Crystal & Case & Theory & Remark & Result \\
\hline
amorphous HfO2 with 6.7 OH/nm² & reaction O-H* + HfCp(OMe)3 → O-Hf(OMe)3* + CpH (HfCp(OMe)3 = (cyclopentadienyl)trimethoxohafnium) at a full inhibitor layer of butanethiol (bound by BuSH + OH* → C4H9S* + H2O; 3.3 per nm²), 1.19 nm² cell & HSE06-D3(BJ)//r2SCAN+rVV10 & not checked against measurements; one patch of a glass that a learned potential made & ΔETS (vs. separated reactants) 0.71 eV; activation energy Ea referenced to the adsorbed state 1.49 eV; ETS(inhibited) − ETS(uninhibited), each at its best site 2.31 eV; adsorbed-product state energy with respect to the isolated reactants 0.05 eV; reaction energy between isolated reactants and isolated products 0.56 eV \\
bare (110) face of tungsten & reaction Hf(NMe2)4 → Hf(NMe2)3* + NMe2* (Hf(NMe2)4 = tetrakis(dimethylamido)hafnium) at a full inhibitor layer of benzoic acid (bound by PhCOOH → C7H5O2* + ½ H2; 2.0 per nm²), 1.48 nm² cell, gas at 10 Pa & transition-state theory on optB88-vdW//r2SCAN+rVV10 & not checked against measurements; the inhibitors move aside, over an unknown barrier; with estimated vibrations & lg(r_net / s⁻¹) per site, competing pathways excluded, T = 150 °C -21.7; lg(r_net / s⁻¹) per site, competing pathways excluded, T = 250 °C -18.9; lg(r_net / s⁻¹) per site, competing pathways excluded, T = 350 °C -17.0 \\
dried amorphous SiO2, with strained, exposed Si and 1.4 free OH per nm² & reaction O-H* + Hf(NMe2)4 → O-Hf(NMe2)3* + HNMe2 (Hf(NMe2)4 = tetrakis(dimethylamido)hafnium) at a full inhibitor layer of aniline (bound by aniline → C6H6N* + H*; 1.4 per nm²), 1.45 nm² cell, gas at 10 Pa & transition-state theory on r2SCAN+rVV10 & not checked against measurements; from a constrained structure, not a true saddle; one patch of a glass that a learned potential made; the slab has a lower form; with estimated vibrations & Arrhenius activation energy of the surface reaction starting from the adsorbed state at 250 °C 0.71 eV; log10 of the first-order rate constant for reaction of the adsorbed species, in s⁻¹, at 250 °C 6.3; log kb (base 10, backward reaction, s⁻¹) at 250 °C 7.8; log10 of the reactive sticking coefficient at 250 °C 0.0 \\
bare (0001) face of ruthenium & reaction C4H11O3Si* + H2O → Si(nBu)(OH)3 + OH* at a full inhibitor layer of butyltrihydroxysilane (bound by Si(nBu)(OH)3 → SiC4H11O3* + ½ H2; 5.1 per nm²), 1.57 nm² cell & RPBE//r2SCAN+rVV10 & r2SCAN+rVV10 missed its lab check on layers' densities and losses; a lower path may exist & ΔETS (vs. separated reactants) 1.50 eV \\
clean TiN(100) & reaction Si2Cl6 → SiCl3* + SiCl3* at a full inhibitor layer of aniline (bound by aniline → C6H6N* + ½ H2; 4.5 per nm²), 1.78 nm² cell, gas at 10 Pa & transition-state theory on optB88-vdW//r2SCAN+rVV10 & not checked against measurements; a higher saddle may lie on the way; a product has no bond to the surface, and might desorb; its electronic state is in doubt; other bonds change too; the inhibitors move aside, over an unknown barrier; the product can fall back, so it assumes a further step that takes 1 s; with estimated vibrations & lg(r_net / s⁻¹) per site, competing pathways excluded, T = 250 °C -35.1; lg(r_net / s⁻¹) per site, competing pathways excluded, T = 400 °C -30.4; lg(r_net / s⁻¹) per site, competing pathways excluded, T = 550 °C -27.3 \\
bare (111) face of copper & reaction Ru(C6H6)(chd) → C12H13Ru* + H* (by C-H scission; Ru(C6H6)(chd) = (benzene)(1,3-cyclohexadiene)ruthenium), 0.88 nm² cell & rev-vdW-DF2//r2SCAN+rVV10 & not checked against measurements & energy change from isolated reactants to adsorbed products, surface annealed -0.47 eV \\
bare (110) face of molybdenum & reaction Ru(tmm)(CO)3 → Ru(tmm)(CO)3* (between the inhibitors; Ru(tmm)(CO)3 = tricarbonyl(trimethylenemethane)ruthenium) at a full inhibitor layer of (dimethylamino)trimethylsilane (bound by SiMe3(NMe2) → SiC5H14N* + ½ H2; 2.0 per nm²), 1.54 nm² cell, gas at 10 Pa & transition-state theory on optB88-vdW//r2SCAN+rVV10 & not checked against measurements; from a constrained structure, not a true saddle; the inhibitors move aside, over an unknown barrier; the top may be a constrained point on the way into the layer; with estimated vibrations & log kb (base 10, backward reaction, s⁻¹) at 250 °C -28.2; log10 of the reactive sticking coefficient at 250 °C -7.4 \\